DFT results

| Crystal | Case | Method | Largest eigenvalue of the on-site force-constant matrix (all other atoms held fixed) [eV/Å²] | Self-force constant along the middle principal axis with the rest of the lattice frozen [eV/Å²] | Lowest eigenvalue of the single-atom Hessian (all other atoms frozen) [eV/Å²] |
|---|---|---|---|---|---|
| diamond cubic Si | substitutional Te atom paired with a substitutional C atom, charge +1, C3v symmetry, atom: the defect's C, with 3 Si as neighbours | DFT (r2SCAN) | 18.5 | 18.2 | 5.15 |